Calculated properties

Task: estimate the SevenNet-0 (machine-learned potential) result for orthorhombic GaInSe₂ in I222, no. 23 (remark: without LO-TO splitting).
Answer: highest-frequency Γ mode without LO–TO splitting 237 cm^-1

Task: estimate the DFT-PBEsol result for tetragonal Al₄P₃As in P4̄m2, no. 115 (remark: without LO-TO splitting).
Answer: highest-frequency Γ mode without LO–TO splitting 457 cm^-1

Q: What does DFT-PBE give for tetragonal ZnCl₂ (zinc dichloride) in P4₂/mnm, no. 136 (remark: without LO-TO splitting)?
A: The highest-frequency Γ mode without LO–TO splitting is 285 cm^-1.

Task: estimate the PET-OMat-S (machine-learned potential) result for monoclinic Ti₃NbGe₄Si₄ in C2, no. 5 (remark: without LO-TO splitting).
Answer: highest-frequency Γ mode without LO–TO splitting 384 cm^-1

Task: estimate the DFT-PBE result for monoclinic AlGa₃P₂As₂ in Cm, no. 8 (+1.5% uniaxial strain along [001], other dimensions held) (remark: without LO-TO splitting).
Answer: highest-frequency Γ mode without LO–TO splitting 410 cm^-1

Task: estimate the DFT-PBEsol result for thallium indium disulfide-III (remark: without LO-TO splitting).
Answer: highest-frequency Γ mode without LO–TO splitting 279 cm^-1

Q: What does MACE-MPA-0 (machine-learned potential) give for hexagonal Nb₂SeS in P6̄m2, no. 187 (remark: without LO-TO splitting)?
A: The highest-frequency Γ mode without LO–TO splitting is 334 cm^-1.

Q: What does SevenNet-0 (machine-learned potential) give for tetragonal ScMg₂PO₂ in I4/mmm, no. 139 (remark: without LO-TO splitting)?
A: The highest-frequency Γ mode without LO–TO splitting is 454 cm^-1.

Q: What does PET-OMat-S (machine-learned potential) give for trigonal Mg₄S₂SeTe in P3m1, no. 156 (remark: without LO-TO splitting)?
A: The highest-frequency Γ mode without LO–TO splitting is 372 cm^-1.

Task: estimate the DFT-PBEsol result for trigonal AuInSb₂ in P3m1, no. 156 (remark: without LO-TO splitting).
Answer: highest-frequency Γ mode without LO–TO splitting 170 cm^-1

Task: estimate the DFT-PBEsol result for trigonal MgCdSe₂ in P3m1, no. 156 (remark: without LO-TO splitting).
Answer: highest-frequency Γ mode without LO–TO splitting 269 cm^-1

Q: What does DFT-PBEsol give for matlockite (PbFCl) (-4.5% uniaxial strain along [001], other dimensions held) (remark: without LO-TO splitting)?
A: The highest-frequency Γ mode without LO–TO splitting is 303 cm^-1.